DFT results

DFT-HSE06 gives Au$_4$Ag$_3$In$_2$ [C2/m] a mean density of states in a window of roughly ±0.4 eV centred on E$_F$ of 0.251 states/eV per atom. HISS gives a Nb$_{Pd}$ center in TiPd$_2$ [I4/mmm] (1 in 18) a mean density of states in a window of roughly ±0.4 eV centred on E$_F$ of 0.470 states/eV per atom. DFT-PBEsol gives a neutral Ni vacancy in BaCa2LaNi [P4/mmm] (30-atom cell) a mean density of states in a window of roughly ±0.4 eV centred on E$_F$ of 1.054 states/eV per atom. DFT-HSE06 gives CaMg$_8$Al$_4$ [C2/m] a mean density of states in a window of roughly ±0.4 eV centred on E$_F$ of 0.341 states/eV per atom. WC gives a Ni$_{Pd}$ center (site 1 of 2) in Pd$_4$Al [P2$_1$3] (3.12% Ni) a mean density of states in a window of roughly ±0.4 eV centred on E$_F$ of 0.722 states/eV per atom. r2SCAN+rVV10 predicts that a Mo$_{Zr}$ center in Zr$_2$VFe$_3$ [R$\bar{3}$m] (1 in 8) (remark: doubtful) has a mean density of states in a window of roughly ±0.4 eV centred on E$_F$ of 0.763 states/eV per atom, a spin polarization near the Fermi level of 16.83 %, a net spin magnetic moment per cell of 17.66 μB and a maximum spin magnetic moment on a single atom of 2.435 μB. HSEsol predicts that a neutral Al vacancy (next to 2 Cu and 6 Ru) in NbRu4CuAl4 [Amm2] (40-atom cell) has a mean density of states in a window of roughly ±0.4 eV centred on E$_F$ of 0.218 states/eV per atom. DFT-PBEsol predicts that a Sb$_{Si}$ center (next to 4 Hf and 4 Si) in HfSi$_2$ [C2/c] (1 in 20) has a mean density of states in a window of roughly ±0.4 eV centred on E$_F$ of 0.305 states/eV per atom.